compound  space group  case  theory  remark  result
CaPd4O8  R-3m  -1.5% biaxial strain in the (0001) plane  BEEF-vdW  doubtful: the average over energy may be far from the value at the Fermi level itself, and can even change the other way  density of states within about 0.4 eV of the Fermi energy 0.814 states/eV per atom
MgZr2Pt9  P4/mmm  +1% biaxial strain in the (110) plane  r2SCAN+D3(BJ)+SOC  -  density of states within about 0.4 eV of the Fermi energy 0.528 states/eV per atom
FeCo3Ni3  #176  -3.6% (0001) biaxial strain  PBEsol  -  density of states within about 0.4 eV of the Fermi energy 0.834 states/eV per atom; spin polarization P close to the Fermi level -43.80 %; largest local spin magnetic moment μ_spin 2.538 μ_B; strain energy per atom 48.82 meV atom⁻¹; average in-plane stress (tensile positive) -22.42 GPa
TiVSn2S8  #164  -  MS0  -  density of states within about 0.4 eV of the Fermi energy 0.207 states/eV per atom; spin polarization P close to the Fermi level 67.67 %; largest local spin magnetic moment μ_spin 1.338 μ_B
CoAg3Au3In5  #156  -  N12  -  density of states within about 0.4 eV of the Fermi energy 0.628 states/eV per atom; spin polarization P close to the Fermi level -37.45 %; largest local spin magnetic moment μ_spin 1.491 μ_B
SnF2O3S2  #152  -  rev-vdW-DF2  -  density of states within about 0.4 eV of the Fermi energy 0.101 states/eV per atom
Lu6O3N2  #12  +1.5% (100) biaxial strain  PBEsol  -  density of states within about 0.4 eV of the Fermi energy 0.326 states/eV per atom; strain energy per atom 5.863 meV atom⁻¹; average in-plane stress (tensile positive) 4.412 GPa
VMoCu14  Imm2  on the lattice of VMoNi14  PBEsol  -  density of states within about 0.4 eV of the Fermi energy 0.572 states/eV per atom; spin polarization P close to the Fermi level 6.50 %; largest local spin magnetic moment μ_spin 1.085 μ_B